Simulation summary

Within HSE, an In atom occupying a Pb lattice site (InPb) in trigonal La1 Pb1 Pd1 in P31m, no. 157 (1 in 9) (remark: doubtful: it includes the strain energy of another functional's geometry) is found to have a substitution energy of -0.1 eV. Ta substituting for Sn (site 2 of 2) in Ba4Sn3O10 in I4/mmm (1 in 6) was studied in r2SCAN+rVV10 (remark: doubtful: it includes the strain energy of another functional's geometry), where its substitution energy equals -3.4 eV. An Ir atom occupying a Ru lattice site (IrRu) (next to 1 Ag, 7 Al, 2 Co and 4 Ru) in monoclinic Ag1 Al5 Co1 Ru3 in Cm, no. 8 (1 in 9) was studied in r²SCAN, where its substitution energy equals -0.3 eV. An In atom occupying a Bi lattice site (InBi) in monoclinic Bi1 Ge1 La4 Te2 in P2/m, no. 10 (1 in 4) was studied in GGA-PBEsol, where its substitution energy equals 1.8 eV. A Na atom occupying a Ga lattice site (NaGa) in wolframite-type gallium tantalate (1 in 4) was studied in HSE (remark: doubtful: it includes the strain energy of another functional's geometry), where its substitution energy equals 5.9 eV. An Au atom occupying a Nb lattice site (AuNb) (12-fold site) in tetragonal Nb5 Se4 in I4/m, no. 87 (1 in 15) was studied in HSE, where its substitution energy equals 1.4 eV. Within PET-OMAD-S (machine-learned potential), a Cd atom occupying an In lattice site (CdIn) in cubic Ag7 In1 in Fm$\bar{3}$m, no. 225 (1 in 4) is found to have a substitution energy of 0.0 eV. Within GGA-PBEsol, Mo substituting for W in Nb4W2RuCu in R-3m (1 in 8) is found to have a substitution energy of -0.2 eV.